{"compound": "YMoMnSi2", "space_group": "I-4m2", "method": "r²SCAN", "fractional change in magnetic moment per fractional change in volume": 1.09, "modulus of hydrostatic compression [GPa]": 127}
{"compound": "Rh3Sn", "space_group": "I4/mmm", "method": "r²SCAN", "fractional change in magnetic moment per fractional change in volume": 2.27, "modulus of hydrostatic compression [GPa]": 221}
{"compound": "Y3MgZn2", "space_group": "P4/mmm", "method": "r²SCAN", "fractional change in magnetic moment per fractional change in volume": -1.50, "modulus of hydrostatic compression [GPa]": 54.9}
{"compound": "TaVCo2", "space_group": "P4/mmm", "method": "r²SCAN", "fractional change in magnetic moment per fractional change in volume": 0.69, "modulus of hydrostatic compression [GPa]": 208}
{"compound": "YbMn2As2", "space_group": "P-3m1", "method": "r²SCAN", "fractional change in magnetic moment per fractional change in volume": 0.34, "modulus of hydrostatic compression [GPa]": 61.5}
{"compound": "ScCoRhGa", "space_group": "F-43m", "method": "r²SCAN", "fractional change in magnetic moment per fractional change in volume": 4.81, "modulus of hydrostatic compression [GPa]": 142}
{"compound": "Fe3Pd4Cu", "space_group": "P4/mmm", "method": "r²SCAN", "fractional change in magnetic moment per fractional change in volume": 0.26, "modulus of hydrostatic compression [GPa]": 178}
{"compound": "TiFeP", "space_group": "Pnma", "method": "r²SCAN", "fractional change in magnetic moment per fractional change in volume": 2.42, "modulus of hydrostatic compression [GPa]": 166}
{"compound": "V5Zn", "space_group": "Cmmm", "method": "r²SCAN", "fractional change in magnetic moment per fractional change in volume": 3.66, "modulus of hydrostatic compression [GPa]": 131}
{"compound": "Zr2FeAu", "space_group": "P4/mmm", "method": "r²SCAN", "fractional change in magnetic moment per fractional change in volume": 1.86, "modulus of hydrostatic compression [GPa]": 130}
{"compound": "filled skutterudite GdFe4P12", "method": "r²SCAN", "fractional change in magnetic moment per fractional change in volume": 0.73, "modulus of hydrostatic compression [GPa]": 163}
{"compound": "MgMn6P4", "space_group": "P-6m2", "method": "r²SCAN", "fractional change in magnetic moment per fractional change in volume": 1.44, "modulus of hydrostatic compression [GPa]": 116}
{"compound": "TiMnCoPt", "space_group": "Pmmm", "method": "r²SCAN", "fractional change in magnetic moment per fractional change in volume": 1.04, "modulus of hydrostatic compression [GPa]": 158}
{"compound": "La2TiRh4Sb3", "space_group": "P-4m2", "method": "r²SCAN", "fractional change in magnetic moment per fractional change in volume": 4.79, "modulus of hydrostatic compression [GPa]": 122}
{"compound": "Fe2NiAl4", "space_group": "I4/mmm", "method": "r²SCAN", "fractional change in magnetic moment per fractional change in volume": 1.70, "modulus of hydrostatic compression [GPa]": 124}
{"compound": "La3YGe2", "space_group": "Immm", "method": "r²SCAN", "fractional change in magnetic moment per fractional change in volume": 1.37, "modulus of hydrostatic compression [GPa]": 53.6}
{"compound": "Sc2PdSn2", "space_group": "C2/m", "method": "r²SCAN", "fractional change in magnetic moment per fractional change in volume": 0.01, "modulus of hydrostatic compression [GPa]": 88.5}
{"compound": "Nb2Fe3Ga", "space_group": "P6_3/mmc", "method": "r²SCAN", "fractional change in magnetic moment per fractional change in volume": 1.75, "modulus of hydrostatic compression [GPa]": 163}
{"compound": "Gd5Ru2", "space_group": "C2/c", "method": "r²SCAN", "fractional change in magnetic moment per fractional change in volume": 0.12, "modulus of hydrostatic compression [GPa]": 58.9}
{"compound": "YbB4", "space_group": "P4/mbm", "method": "r²SCAN", "fractional change in magnetic moment per fractional change in volume": -1.00, "modulus of hydrostatic compression [GPa]": 163}
{"compound": "V4Mn5Ru", "space_group": "P4/mmm", "method": "r²SCAN", "fractional change in magnetic moment per fractional change in volume": 1.64, "modulus of hydrostatic compression [GPa]": 109}
{"compound": "ScFe2Ga2C", "space_group": "P4/mmm", "method": "r²SCAN", "fractional change in magnetic moment per fractional change in volume": 1.89, "modulus of hydrostatic compression [GPa]": 124}
{"compound": "Ni3Co3Te2O16", "space_group": "Cm", "method": "r²SCAN+U", "fractional change in magnetic moment per fractional change in volume": 6.60, "modulus of hydrostatic compression [GPa]": 131}
{"compound": "ZrFeNiSi2", "space_group": "I-4m2", "method": "r²SCAN", "fractional change in magnetic moment per fractional change in volume": 3.70, "modulus of hydrostatic compression [GPa]": 166}